Computed values

According to DFT-r2SCAN, the neutral iodine self-interstitial in FeRbO<sub>6</sub>I (No. 149) (27-atom supercell, referenced to the pure elements) has a formation energy of 2.7 eV.
According to vdW-DF, a neutral selenium monovacancy in ZnNaSeH (No. 166) (32-atom supercell, referenced to the pure elements) (remark: doubtful: it includes the strain energy of another functional's geometry) has a formation energy of 3.1 eV.
At the MACE-MPA-0 (machine-learned potential) level, a neutral N vacancy (next to 1 Al, 3 Sc and 2 Y) in YSc3Al2N6 (C2/m) (36-atom cell, from the pure elements) shows a formation energy of 3.0 eV.
At the DFT-HSE06 level, a neutral germanium monovacancy (site 2 of 2) in Si<sub>3</sub>CGe<sub>2</sub> (No. 20) (24-atom supercell, referenced to the pure elements) (remark: doubtful: it includes the strain energy of another functional's geometry) shows a formation energy of 2.5 eV.